orthorhombic Sr3Pd3GaSn2 [Amm2] by mBEEF (remark: doubtful: it includes the strain energy of another functional's geometry) => formation energy referenced to the P-62m phases of SrPdGa and SrPdSn 1.285 meV atom⁻¹